First-principles data

pristine W(110), reaction [C4H10O3P]H* + MoO2Cl2 → [C4H10O3P]MoOCl2(OH)* at a full inhibitor layer of butylphosphonic acid (bound by BuPO3H2 → PC4H10O3* + ½ H2; 5.4 per nm²), A = 1.48 nm², P = 10 Pa
functional: transition-state theory on r2SCAN+rVV10
remark: not checked against measurements; the adsorbed precursor is ionized, so this holds only at about one per cell; with estimated vibrations
Arrhenius activation energy Ea with the adsorbed state as initial state, T = 400 °C: 0.67 eV
log10 of the prefactor of the reaction from the adsorbed state in s⁻¹ at 400 °C: 11.6
log10 of the surface reaction rate constant relative to the adsorbed state, k in s⁻¹, T = 400 °C: 6.6
base-10 logarithm of the per-site forward rate in s⁻¹ at 400 °C, assuming no reverse reaction: 1.5

amorphous form of InGaZnO4, O atom (bonded to 1 In and 2 Ga; 3.51 Å from the defect) at interstitial H (charge +1; as a hydroxyl; nearest metals Ga at 2.5 Å, In at 2.6 Å, In at 2.7 Å, In at 2.9 Å and Ga at 2.9 Å)
functional: r²SCAN
remark: not checked against measurements; a learned potential made the glass; includes a lasting rearrangement of the glass; without the cell's charged background, about 0.2 eV higher per unit of positive charge; with the core hole its sign may differ
initial-state ΔBE(O 1s) vs. the O mean in the defect-free film: -0.43 eV
O 1s binding energy shift in the initial-state approximation, relative to the same atom without the defect: 0.15 eV